r²SCAN run on Na2MgGeO4 (Pc) finished: electron DOS mass mde = 0.41 m₀, NC (300 K) = 6.7e+18 per cm³, energy separation to the next conduction band = 3.10 eV, mh* = 8.0 m₀, hole density-of-states effective mass = 9.0 m₀, effective density of states for holes at room temperature = 6.8e+20 per cm³
r²SCAN+rVV10 run on Cs4Pm3BiS8 (R-3m) finished: electron DOS mass mde = 0.92 m₀, NC (300 K) = 2.2e+19 per cm³, energy separation to the next conduction band = 0.00 eV, mh* = 1.3 m₀, hole density-of-states effective mass = 5.0 m₀, effective density of states for holes at room temperature = 2.8e+20 per cm³
r²SCAN run on tetragonal LiLaPH (P4/nmm) finished: electron DOS mass mde = 0.63 m₀, NC (300 K) = 1.2e+19 per cm³, energy separation to the next conduction band = 1.08 eV, mh* = 0.75 m₀, hole density-of-states effective mass = 1.6 m₀, effective density of states for holes at room temperature = 5e+19 per cm³
r²SCAN+rVV10 run on tetragonal MgZnTe2 (I-42d) finished: electron DOS mass mde = 0.16 m₀, NC (300 K) = 1.7e+18 per cm³, energy separation to the next conduction band = 0.28 eV, mh* = 0.69 m₀, hole density-of-states effective mass = 1.7 m₀, effective density of states for holes at room temperature = 5.5e+19 per cm³
r²SCAN run on Ca5VN5 (Pbcm) finished: electron DOS mass mde = 0.73 m₀, NC (300 K) = 1.6e+19 per cm³, energy separation to the next conduction band = 0.14 eV, mh* = 3.0 m₀, hole density-of-states effective mass = 3.2 m₀, effective density of states for holes at room temperature = 1.5e+20 per cm³
r²SCAN run on monoclinic La5Ta2O12 (C2/m) finished: electron DOS mass mde = 10 m₀, NC (300 K) = 8.5e+20 per cm³, energy difference from the first conduction band to the next with the same spin = 0.24 eV, mh* = 7.0 m₀, hole density-of-states effective mass = 11 m₀, effective density of states for holes at room temperature = 9e+20 per cm³
r²SCAN run on orthorhombic Na2S2O6·2H2O (Pnma) finished: electron DOS mass mde = 3.2 m₀, NC (300 K) = 1.4e+20 per cm³, energy separation to the next conduction band = 0.00 eV, mh* = 21 m₀, hole density-of-states effective mass = 17 m₀, effective density of states for holes at room temperature = 1.8e+21 per cm³
r²SCAN run on KSrY(BO3)2 (P21/m) finished: electron DOS mass mde = 0.54 m₀, NC (300 K) = 1e+19 per cm³, energy separation to the next conduction band = 0.88 eV, mh* = 1.8 m₀, hole density-of-states effective mass = 2.1 m₀, effective density of states for holes at room temperature = 7.6e+19 per cm³
r²SCAN+rVV10 run on orthorhombic TlPb2NpCl8 (Pmmm) finished: electron DOS mass mde = 11 m₀, NC (300 K) = 9.8e+20 per cm³, energy difference from the first conduction band to the next with the same spin = 0.02 eV, separation between Ec↑ and Ec↓ = 0.06 eV, mh* = 17 m₀, hole density-of-states effective mass = 11 m₀
r²SCAN run on NZP-type RbTi2(PO4)3 finished: electron DOS mass mde = 13 m₀, NC (300 K) = 1.1e+21 per cm³, energy separation to the next conduction band = 0.00 eV, mh* = 3.2 m₀, hole density-of-states effective mass = 3.0 m₀, effective density of states for holes at room temperature = 1.3e+20 per cm³
r²SCAN run on SrCa3Ti4O12 (Pm) finished: electron DOS mass mde = 1.7 m₀, NC (300 K) = 5.7e+19 per cm³, energy separation to the next conduction band = 0.00 eV, mh* = 3.3 m₀, hole density-of-states effective mass = 6.3 m₀, effective density of states for holes at room temperature = 4e+20 per cm³
r²SCAN run on orthorhombic Rb2TcO4 (Pnma) finished: electron DOS mass mde = 3.5 m₀, NC (300 K) = 1.7e+20 per cm³, energy difference from the first conduction band to the next with the same spin = 0.00 eV, separation between Ec↑ and Ec↓ = 0.42 eV, mh* = 5.3 m₀, hole density-of-states effective mass = 3.5 m₀
r²SCAN+rVV10 run on monoclinic C4H8CuN4O8 (C2/c) finished: electron DOS mass mde = 19 m₀, NC (300 K) = 2.1e+21 per cm³, energy difference from the first conduction band to the next with the same spin = 1.17 eV, mh* = 12 m₀, hole density-of-states effective mass = 12 m₀, effective density of states for holes at room temperature = 1e+21 per cm³
r²SCAN run on monoclinic CuHF3 (P21/c) finished: electron DOS mass mde = 24 m₀, NC (300 K) = 2.9e+21 per cm³, energy difference from the first conduction band to the next with the same spin = 0.00 eV, mh* = 33 m₀, hole density-of-states effective mass = 24 m₀, effective density of states for holes at room temperature = 2.9e+21 per cm³
r²SCAN+rVV10 run on monoclinic Rb2NpSnTe4 (P2/m) finished: electron DOS mass mde = 6.7 m₀, NC (300 K) = 4.3e+20 per cm³, energy difference from the first conduction band to the next with the same spin = 0.03 eV, mh* = 1.1 m₀, hole density-of-states effective mass = 1.6 m₀, effective density of states for holes at room temperature = 5e+19 per cm³
r²SCAN+rVV10 run on trigonal IrSeBr (P3m1) finished: electron DOS mass mde = 1.6 m₀, NC (300 K) = 5.3e+19 per cm³, energy separation to the next conduction band = 0.24 eV, mh* = 1.0 m₀, hole density-of-states effective mass = 4.3 m₀, effective density of states for holes at room temperature = 2.2e+20 per cm³